When the reaction ZrI2* + F* + HI(g) → ZrI3* + HF(g) at a top Zr atom (originally bonded to 6 F) on beta-ZrF4 (-111) (cell area 1.80 nm²) is calculated with ωB97M-V//r2SCAN+rVV10 (remark: not checked against measurements), the reaction energy of the ligand's uptake is 0.60 eV.